DFT results

| Crystal | Space group | System | Method | Remark | Result |
|---|---|---|---|---|---|
| gaseous Ga2(mmp)2(Me)4 | - | from the crystal with space group P21/c, 2 formula units per primitive cell, hypothetical packing copied from the In analogue | rev-vdW-DF2 | - | net dipole moment 0.00 D; harmonic wavenumber of the lowest-frequency vibrational mode 30 cm⁻¹; d_avg(Ga–O) 2.001 Å; d_avg(Ga–C) 1.974 Å |
| clean (110)-oriented RuAl surface | - | surface Ru atom (bonded to 6 Al and 4 Ru, and to S of the adsorbate; 0.2 Å above the adsorbate-free surface's top heavy atom) beside intact adsorbed thiophene, coverage 1.00 per nm² | r2SCAN ΔSCF on r2SCAN+rVV10 geometries | its lab check passed, but had no case like this; its calibration, in a metal, may not carry over; at best metastable, as a reacted form is lower | Ru 3d5/2 BE (vs. E_F, one-point calibration to experiment) 278.90 eV |
| gas-phase reaction BEt3 + NH3 → BEt2(NH2) + C2H6 | - | - | PBE0-D3(BJ) | not checked against measurements | reaction enthalpy at 298 K -125.5 kJ/mol; ΔrS(298 K, 1 bar) -4 J/(mol K) |
| low-density non-crystalline InGaZnO4 (mass density 5.24 g/cm³) | - | O atom (bonded to 1 In, 1 Ga and 1 Zn; 3.68 Å from the defect) at interstitial H (charge +1; as a hydroxyl; nearest metals Ga at 2.3 Å, Zn at 2.6 Å, In at 2.6 Å, Zn at 3.1 Å and Zn at 3.4 Å) | LAK on r2SCAN geometries | such values missed their lab check; a learned potential made the glass | NQCC C_Q for ¹⁷O 4.35 MHz |
| gas-phase reaction SnMe3(dmp) → SnMe3 + dmp | - | dmp: 3-dimethylaminopropyl | a collision-limit estimate on r2SCAN-D4//PBE0-D3(BJ) | not checked against measurements | log10(k∞,max/s⁻¹) at 200 °C -7.5; log10(k∞,max/s⁻¹) at 300 °C -2.5; log10(k∞,max/s⁻¹) at 400 °C 0.9 |
| gas-phase dissociative electron attachment e⁻ + WOF4(NHMe2) → WF4(NHMe2)⁻ (as loosely held pieces) + O | - | - | B2GP-PLYP-D3(BJ)//ωB97X-D3(BJ) | not checked against measurements; a ground state's spin is unsure | minimum energy thermochemically required for the reaction at 0 K 6.62 eV |
| amorphous InGaZnO_x (In/Ga/Zn molar ratio 5/1/6) | - | O atom (bonded to 1 In, 1 Ga and 1 Zn; to 2 In, 1 Ga and 1 Zn without the defect; 2.62 Å from the defect) at an O vacancy holding two H (charge 0; as two H on metals; the missing O was bonded to 2 In and 1 Ga; nearest metals Ga at 1.8 Å, In at 2.1 Å, Zn at 3.0 Å, In at 3.2 Å and Zn at 3.4 Å) | LAK on r2SCAN geometries | such values missed their lab check; a learned potential made the glass; includes a lasting rearrangement of the glass | NQCC C_Q for ¹⁷O 5.72 MHz |
| surface reaction CH2NHC* → CH2NC* + H* on the Ni-terminated δ-Ni2Si(100) surface (axes b < a < c) | - | - | optB88-vdW//rev-vdW-DF2 | not checked against measurements | reaction energy at infinite separation of the adsorbed species -0.36 eV |
| H-terminated Si0.5Ge0.5(100)-(2×1) (one H per dimer atom) | - | N atom (in C6H18N3Zr; bonded to 2 C and Zr; one of 3 alike) of the adsorbed product of the step Si-H* + Zr(NMe2)4 → Si-Zr(NMe2)3* + HNMe2, coverage 0.82 per nm² | HSE06 ΔSCF on r2SCAN+rVV10 geometries | not checked against measurements; one random arrangement of the alloy; the product may have lower forms | ΔE_b(N 1s) vs. gas-phase Zr[N(CH3)2]4 (N bonded to 2 C and Zr) -0.03 eV |
| W on In's site with added H near the interface of amorphous Al2O3 on amorphous In3GaZn2O8 | - | 2.5 Å into the amorphous In3GaZn2O8 from interface 1 | TASK | one site in one model; one charge is only metastable; includes a wider rearrangement of the stack; its depth differs with its charge; the same calculation in HSE06 missed its lab check | defect level (+4/+3) above E_V of a-In3GaZn2O8 3.31 eV |
| gaseous Hf(SiH3)(OMe)3 | - | name: trimethoxo(silyl)hafnium | binary-encounter-Bethe (BEB) theory on Hartree-Fock orbitals with an ωB97M-V threshold | not checked against measurements; Hartree-Fock's electronic state may differ from DFT's | peak value of the total electron ionisation cross-section Q_ion 20.9 Å²; incident electron energy at maximum ionization cross section 78 eV |
| the gas-phase dissociative ionization e⁻ + Ir(acac)(CO) → Ir(CO) + acac⁺ (rearranged) + 2 e⁻ | - | acac: acetylacetonato | B2GP-PLYP-D3(BJ)//ωB97X-D3(BJ) | not checked against measurements | minimum energy thermochemically required for the reaction at 0 K 12.02 eV |
| cubic Al | Fm-3m | (111) cleavage through a layer of substitutional Mn on Al sites, 3.63 Mn per nm² or 1 per 4 primitive cells of the plane, neutral cell, cut between atomic planes 2.30 Å apart | DFT-r2SCAN | - | traction at a rigid opening displacement of 2.2 Å 2.50 GPa |
| gas-phase reaction ReO3(OMe) → ReO3 + OMe | - | - | ωB97M-V//PBE0-D3(BJ) | not checked against measurements | bond strength as the dissociation enthalpy at T = 298 K 385.1 kJ/mol; Gibbs energy change on reaction at 298 K and 1 bar 335 kJ/mol; Gibbs energy change on reaction at 500 K and 1 bar 300 kJ/mol; Gibbs energy change on reaction at 700 K and 1 bar 265 kJ/mol |
| reaction of adsorbed Si3H8 with adsorbed F to form adsorbed SiH3SiH2SiH2 and adsorbed HF on the Si-terminated (111) surface of TiSi2 in the C54 structure | - | - | rev-vdW-DF2 | not checked against measurements | reaction energy at infinite separation of the adsorbed species 0.77 eV |
| atomic C adsorbed on Si-terminated Mo3Si(110) | - | - | optB88-vdW//rev-vdW-DF2 | the same calculation in rev-vdW-DF2 missed its lab check | formation energy referenced to gas-phase CH4 and H2 2.44 eV |